PBE gives a beta-NbNO(001) slab (7.7 Å film) an electron affinity (EA) of 4.92 eV. PET-OMAD-S (machine-learned potential) predicts that an alpha-MoB(110) slab (5.5 Å film) has a surface energy per unit area of 2.96 J/m2. r2SCAN predicts that the (001) surface of Cs3HF2 (space group Immm) (19.2 Å film) has a surface energy per unit area of 0.30 J/m2. PBEsol gives As_S (next to 2 P) in AgTePS (space group Cc) (25% As) a unit-cell edge length a of 13.10 Å, a b-axis length of 4.195 Å, a c lattice constant of 12.80 Å, an avg. dopant–NN distance (2 neighbors) of 2.367 Å and a relative change in volume per atom of -3.527 %. optB88-vdW predicts that neutral v_N in AlN (36-atom cell) (remark: doubtful) has a total magnetization of the cell of 1 Bohr magnetons. SCAN predicts that neutral C_Si (3-fold site) in Ge5Si2C5 (space group Pm) (24-atom cell, from the pure elements) (remark: doubtful: it includes the strain energy of another functional's geometry) has a defect formation enthalpy ΔHf of 3.76 eV. MACE-MPA-0 (machine-learned potential) predicts that neutral Y_Ga in YGa3 (space group P63/mmc) (24-atom cell, Ga-rich) has a defect formation enthalpy ΔHf of 2.95 eV. LAK predicts that an ordered Hg0.8Zn0.2Se(11-20) slab (space group R3m) (4.3 Å film) has an electron affinity (EA) of 3.99 eV.